Calculated properties

tricarbonyl(2,3-dimethylbutadiene)ruthenium adsorbed on β-Si3N4(0001) with 6.0 F and 6.0 NH per nm² (molecular adsorption, coverage 0.67 nm⁻²) was studied in r2SCAN+rVV10, where its shortest non-bonded adsorbate O to surface H distance equals 2.39 Å and its largest Δr(Ru–C) upon adsorption equals 0.024 Å. Si(OEt)4 adsorbed on Si(100)-(2×1), with one H on each dimer atom (molecular adsorption, coverage 0.85 nm⁻²) was studied in r2SCAN+rVV10, where its shortest non-bonded adsorbate O to surface H distance equals 2.48 Å. Within r2SCAN+rVV10, RuCpEt(CO)2 adsorbed on TiN(111), with a full layer of NH in the places of the next N (molecular adsorption, coverage 1.08 nm⁻²) (remark: an idealized termination) is found to have a shortest non-bonded adsorbate O to surface H distance of 2.35 Å. Within r2SCAN+rVV10, W(CO)6/OH:4H-SiC(0001), with each top-layer Si bonded to a single OH (molecular adsorption, coverage 1.02 nm⁻²) (remark: an idealized termination) is found to have a shortest non-bonded adsorbate O to surface H distance of 2.38 Å. SiMe3(OEt) adsorbed on Si0.5Ge0.5(100)-(2×1), with one H on each dimer atom (molecular adsorption, coverage 0.82 nm⁻²) was studied in r2SCAN+rVV10 (remark: one random arrangement of the alloy), where its shortest non-bonded adsorbate O to surface H distance equals 2.59 Å. Within r2SCAN+rVV10, adsorbed Mo(CO)6 on alpha-cristobalite SiO2(101), 4.9 single SiOH/nm² (molecular adsorption, coverage 0.61 nm⁻²) is found to have a shortest non-bonded adsorbate O to surface H distance of 2.50 Å.